Computed values

DFT-PBEsol run on C5NbTa2V2(001) in Immm, No. 71, 15.3 Å slab finished: work function = 4.24 eV
vdW-DF-cx run on Al2Ba3Si2(010) in Immm, No. 71, 5.1 Å slab finished: work function = 0.28 eV
r²SCAN+D3(BJ)-ATM run on B3Ru2(10-10) in P6_3/mmc, No. 194, 7.5 Å slab finished: work function = 5.03 eV
DFT-PBE run on CrHfN3Zr(110) in I4mm, No. 107, 9.0 Å slab finished: work function = 2.64 eV
DFT-PBE run on Ni2Au3Al3 in P4mm, (110) surface, 11.5 Å film finished: work function = 4.53 eV
DFT-PBEsol run on Al4Ti(100) in C2/m, No. 12, 10.9 Å slab finished: work function = 4.45 eV
r²SCAN+SOC run on Th2Al, (101) film, about 11 Å thick, with Sc for the outermost Th finished: work function = 3.43 eV
DFT (LDA) run on MnP-type NiSi(001), 5.6 Å slab finished: work function = 4.38 eV [observed: NiSi (Pnma): work function 4.84 eV (approximate value)]
DFT-r2SCAN run on HfSi2, (001)-oriented slab, t ≈ 9 Å, outermost Hf atoms replaced with Zr finished: work function = 4.32 eV
DFT-PBEsol run on GeNbSb(100) in P4/nmm, No. 129, 5.5 Å slab finished: work function = 4.43 eV
DFT-PBEsol run on ordered PdGe0.5Si0.5(100) in Pmn2_1, No. 31, 6.9 Å slab finished: work function = 4.64 eV
DFT (LDA) run on osbornite (NTi), (001) surface, 4.2 Å slab finished: work function = 2.96 eV [observed: NTi (Fm-3m): work function 3.74 eV]
DFT (LDA) run on Cu6Ni, (001)-oriented slab, ~8 Å slab cut parallel to {311} of the cubic parent structure, with Au occupying the outermost Cu sites finished: work function = 5.29 eV
DFT-PBEsol run on rock salt SbY(001), 9.2 Å slab finished: work function = 3.98 eV
optB88-vdW run on CoNiSi4(100) in C2/m, No. 12, 18.6 Å slab finished: work function = 4.97 eV
DFT-PBEsol run on Ge2NiPd(010) in Pmc2_1, No. 26, 6.0 Å slab finished: work function = 4.29 eV
DFT-PBE run on BC5Li(010) in Amm2, No. 38, 3.8 Å slab finished: work function = 5.68 eV
optB88-vdW run on MgPt2Al, (001) film, about 10 Å thick (on the ordered crystal's own axes), with Zn for the outermost Mg finished: work function = 4.72 eV
DFT-PBEsol run on marcasite-type FeSe2(100) in Pnnm, No. 58, 21.2 Å slab finished: work function = 5.04 eV
DFT-PBEsol run on rock salt NZr(001), 6.8 Å slab finished: work function = 2.37 eV [observed: NZr (Fm-3m): work function 3.9 eV]
rev-vdW-DF2 run on MoN2Ta(10-10) in P-3m1, No. 164, 5.0 Å slab finished: work function = 4.90 eV
r²SCAN+rVV10 run on TiNbSi4 in F222, (110) surface, 6.3 Å film finished: work function = 4.26 eV
DFT-PBEsol run on PtNiGeSi in Pmc21, (010) surface, 11.8 Å film finished: work function = 4.79 eV
DFT-PBE run on CoNi2Pd(010) in C2/m, No. 12, 6.5 Å slab finished: work function = 4.47 eV